Computed values

[r²SCAN] amorphous indium gallium oxide with an atomic In:Ga ratio of 1:2, In atom (neighbours O at 2.01, 2.05, 2.10, 2.20, 2.23 and 2.59 Å; nearest metal In at 3.07 Å), melt-quench model no. 3, without defects (remark: not checked against measurements; a learned potential made the glass): ΔE_B(In 1s, initial state) with respect to the pristine-film In average = 0.01 eV
[r²SCAN] underdense amorphous InGaZnO4 of density 5.53 g/cm³, In atom (bonded to 5 O; to 4 O without the defect; 2.72 Å from the defect) at an O vacancy with one H 2.5 Å away (charge -1; as H on metal; the missing O was bonded to 4 In; the metals nearest to the vacant site are In at 1.9 Å, In at 2.0 Å, In at 2.5 Å, In at 2.7 Å and Ga at 3.6 Å) (remark: not checked against measurements; a learned potential made the glass; metals trap two of the electrons, and in HSE06 such forms are almost never as stable as charge +1; includes a lasting rearrangement of the glass; without the cell's charged background, about 0.2 eV higher per unit of positive charge; with the core hole its sign may differ): ΔE_B(In 1s, initial state) with respect to the pristine-film In average = -0.61 eV, initial-state indium 1s core-electron binding energy minus that of the same atom without the defect = -0.35 eV
[r²SCAN] amorphous indium gallium zinc oxide with an atomic ratio of In:Ga:Zn = 5:1:3, In atom (bonded to 6 O; 2.61 Å from the defect) at interstitial H (charge -1; as a hydroxyl; nearest metals In at 2.5 Å, In at 2.5 Å, Zn at 2.5 Å, In at 2.6 Å and In at 2.7 Å) (remark: not checked against measurements; a learned potential made the glass; it may ionize in a larger cell; metals trap two of the electrons, and in HSE06 such forms are almost never as stable as charge +1; includes a lasting rearrangement of the glass; without the cell's charged background, about 0.2 eV higher per unit of positive charge; with the core hole its sign may differ): ΔE_B(In 1s, initial state) with respect to the pristine-film In average = 0.18 eV, initial-state indium 1s core-electron binding energy minus that of the same atom without the defect = 0.15 eV
[r²SCAN] amorphous indium gallium oxide with an atomic In:Ga ratio of 3:1, In atom (neighbours O at 2.04, 2.07, 2.09, 2.26 and 2.29 Å; nearest metal Ga at 3.09 Å; 2.31 Å from the defect) at an O vacancy (charge +2; the missing O was bonded to 2 In and 2 Ga; nearest metals Ga at 2.3 Å, In at 2.3 Å, Ga at 2.4 Å, In at 2.6 Å and Ga at 3.4 Å) (remark: not checked against measurements; a learned potential made the glass; includes a lasting rearrangement of the glass; without the cell's charged background, about 0.2 eV higher per unit of positive charge; with the core hole its sign may differ): ΔE_B(In 1s, initial state) with respect to the pristine-film In average = 0.44 eV, initial-state indium 1s core-electron binding energy minus that of the same atom without the defect = 0.67 eV
[r²SCAN] amorphous indium zinc oxide with an atomic In:Zn ratio of 2:1, In atom (bonded to 5 O; 3.14 Å from the defect) at interstitial H (charge -1; as a hydroxyl; nearest metals Zn at 2.4 Å, In at 2.8 Å, In at 2.9 Å, In at 3.0 Å and In at 3.1 Å) (remark: not checked against measurements; a learned potential made the glass; metals trap two of the electrons, and in HSE06 such forms are almost never as stable as charge +1; without the cell's charged background, about 0.2 eV higher per unit of positive charge; with the core hole its sign may differ): ΔE_B(In 1s, initial state) with respect to the pristine-film In average = 0.22 eV, initial-state indium 1s core-electron binding energy minus that of the same atom without the defect = -0.23 eV
[r²SCAN] amorphous indium gallium zinc oxide with an atomic ratio of In:Ga:Zn = 4:1:1, In atom (bonded to 5 O; 3.29 Å from the defect) at interstitial H (charge +1; as a hydroxyl; nearest metals In at 2.5 Å, In at 2.6 Å, In at 2.6 Å, In at 2.7 Å and Ga at 2.8 Å) (remark: not checked against measurements; a learned potential made the glass; without the cell's charged background, about 0.2 eV higher per unit of positive charge; with the core hole its sign may differ): ΔE_B(In 1s, initial state) with respect to the pristine-film In average = 0.11 eV, initial-state indium 1s core-electron binding energy minus that of the same atom without the defect = 0.07 eV
[r²SCAN] amorphous indium gallium oxide with an atomic In:Ga ratio of 1:1, In atom (with a share of the trapped electrons; neighbours O at 2.06, 2.15 and 2.15 Å; nearest metal Ga at 2.57 Å; 1.32 Å from the defect) at an O vacancy (charge 0; the missing O was bonded to 1 In and 2 Ga; nearest metals In at 1.3 Å, Ga at 1.6 Å, In at 3.5 Å, Ga at 3.5 Å and Ga at 3.5 Å) (remark: not checked against measurements; a learned potential made the glass; includes a lasting rearrangement of the glass; with the core hole its sign may differ): ΔE_B(In 1s, initial state) with respect to the pristine-film In average = 0.38 eV, initial-state indium 1s core-electron binding energy minus that of the same atom without the defect = 0.60 eV
[r²SCAN] amorphous In-Ga-Zn oxide (In:Ga:Zn = 3:1:1), In atom (neighbours O at 2.14, 2.17, 2.25, 2.25 and 2.28 Å; H at 1.84 Å; nearest metal Ga at 3.02 Å; 1.84 Å from the defect) at an O vacancy holding two H (charge +2; as one H on metal and a hydroxyl; the missing O was bonded to 4 In; nearest metals In at 2.1 Å, In at 2.5 Å, In at 2.6 Å, In at 3.1 Å and In at 3.7 Å) (remark: not checked against measurements; a learned potential made the glass; without the cell's charged background, about 0.2 eV higher per unit of positive charge; with the core hole its sign may differ): ΔE_B(In 1s, initial state) with respect to the pristine-film In average = 0.08 eV, initial-state indium 1s core-electron binding energy minus that of the same atom without the defect = 0.04 eV
[r²SCAN] amorphous In2O3, In atom (bonded to 5 O; to 6 O without the defect; 2.77 Å from the defect) at interstitial H (charge -1; as a hydroxyl; nearest metals In at 2.6 Å, In at 2.7 Å, In at 2.7 Å, In at 2.8 Å and In at 2.9 Å) (remark: not checked against measurements; a learned potential made the glass; it may ionize in a larger cell; metals trap two of the electrons, and in HSE06 such forms are almost never as stable as charge +1; includes a lasting rearrangement of the glass; without the cell's charged background, about 0.2 eV higher per unit of positive charge; with the core hole its sign may differ): ΔE_B(In 1s, initial state) with respect to the pristine-film In average = 0.05 eV, initial-state indium 1s core-electron binding energy minus that of the same atom without the defect = -0.02 eV
[r²SCAN] amorphous indium zinc oxide with an atomic In:Zn ratio of 1:5, In atom (bonded to 5 O; 2.91 Å from the defect) at interstitial H (charge +1; as a hydroxyl; nearest metals Zn at 2.3 Å, Zn at 2.4 Å, In at 2.5 Å, In at 2.7 Å and Zn at 2.9 Å) (remark: not checked against measurements; a learned potential made the glass; without the cell's charged background, about 0.2 eV higher per unit of positive charge; with the core hole its sign may differ): ΔE_B(In 1s, initial state) with respect to the pristine-film In average = 0.29 eV, initial-state indium 1s core-electron binding energy minus that of the same atom without the defect = 0.03 eV
[r²SCAN] amorphous indium gallium zinc oxide with an atomic ratio of In:Ga:Zn = 10:1:1, In atom (with a share of the trapped electrons; neighbours O at 2.14, 2.24, 2.24, 2.32 and 2.35 Å; nearest metal In at 2.93 Å; 2.67 Å from the defect) at interstitial H (charge -1; as a hydroxyl; nearest metals In at 2.5 Å, In at 2.7 Å, In at 2.8 Å, Ga at 2.8 Å and Ga at 2.9 Å) (remark: not checked against measurements; a learned potential made the glass; it may ionize in a larger cell; metals trap two of the electrons, and in HSE06 such forms are almost never as stable as charge +1; without the cell's charged background, about 0.2 eV higher per unit of positive charge; with the core hole its sign may differ): ΔE_B(In 1s, initial state) with respect to the pristine-film In average = 0.23 eV, initial-state indium 1s core-electron binding energy minus that of the same atom without the defect = -0.12 eV
[r²SCAN] amorphous indium zinc oxide with an atomic In:Zn ratio of 5:1, In atom (bonded to 6 O; 2.69 Å from the defect) at interstitial H (charge +1; as a hydroxyl; nearest metals In at 2.7 Å, Zn at 2.7 Å, In at 2.8 Å, In at 2.9 Å and In at 3.2 Å) (remark: not checked against measurements; a learned potential made the glass; includes a lasting rearrangement of the glass; without the cell's charged background, about 0.2 eV higher per unit of positive charge; with the core hole its sign may differ): ΔE_B(In 1s, initial state) with respect to the pristine-film In average = -0.41 eV, initial-state indium 1s core-electron binding energy minus that of the same atom without the defect = -0.01 eV
[r²SCAN] amorphous In-Zn oxide (In:Zn = 1:2), In atom (bonded to 5 O; 3.20 Å from the defect) at an O vacancy holding one H (charge +1; as H on metal; the missing O was bonded to 5 Zn; nearest metals Zn at 1.9 Å, Zn at 2.0 Å, Zn at 2.1 Å, Zn at 2.4 Å and Zn at 2.5 Å) (remark: not checked against measurements; a learned potential made the glass; without the cell's charged background, about 0.2 eV higher per unit of positive charge; with the core hole its sign may differ): ΔE_B(In 1s, initial state) with respect to the pristine-film In average = -0.01 eV, initial-state indium 1s core-electron binding energy minus that of the same atom without the defect = -0.03 eV
[r²SCAN] amorphous indium gallium zinc oxide with an atomic ratio of In:Ga:Zn = 3:2:1, In atom (with a share of the trapped electrons; neighbours O at 2.12, 2.12, 2.17 and 2.45 Å; nearest metal In at 2.90 Å; 1.69 Å from the defect) at an O vacancy with one H 2.8 Å away (charge -1; as H on metal; the missing O was bonded to 4 In; the metals nearest to the vacant site are In at 1.7 Å, In at 2.0 Å, In at 2.2 Å, In at 2.4 Å and Ga at 3.4 Å) (remark: not checked against measurements; a learned potential made the glass; it may ionize in a larger cell; metals trap two of the electrons, and in HSE06 such forms are almost never as stable as charge +1; without the cell's charged background, about 0.2 eV higher per unit of positive charge; with the core hole its sign may differ): ΔE_B(In 1s, initial state) with respect to the pristine-film In average = 0.01 eV, initial-state indium 1s core-electron binding energy minus that of the same atom without the defect = 0.14 eV
[r²SCAN] amorphous indium gallium zinc oxide with an atomic ratio of In:Ga:Zn = 2:3:1, In atom (bonded to 5 O and 1 H; to 6 O without the defect; 2.07 Å from the defect) at an O vacancy holding one H (charge +1; as H on metal; the missing O was bonded to 1 In, 2 Ga and 1 Zn; nearest metals Ga at 1.8 Å, Zn at 2.2 Å, In at 2.4 Å, Ga at 3.1 Å and Zn at 3.5 Å) (remark: not checked against measurements; a learned potential made the glass; includes a lasting rearrangement of the glass; without the cell's charged background, about 0.2 eV higher per unit of positive charge; with the core hole its sign may differ): ΔE_B(In 1s, initial state) with respect to the pristine-film In average = 0.13 eV, initial-state indium 1s core-electron binding energy minus that of the same atom without the defect = -0.10 eV
[r²SCAN] amorphous indium gallium oxide with an atomic In:Ga ratio of 2:1, In atom (bonded to 5 O and 1 H; to 6 O without the defect; 2.03 Å from the defect) at an O vacancy holding one H (charge +1; as H on metal; the missing O was bonded to 2 In and 1 Ga; nearest metals Ga at 1.9 Å, In at 2.1 Å, In at 2.4 Å, Ga at 3.0 Å and In at 3.1 Å) (remark: not checked against measurements; a learned potential made the glass; without the cell's charged background, about 0.2 eV higher per unit of positive charge; with the core hole its sign may differ): ΔE_B(In 1s, initial state) with respect to the pristine-film In average = 0.42 eV, initial-state indium 1s core-electron binding energy minus that of the same atom without the defect = 0.57 eV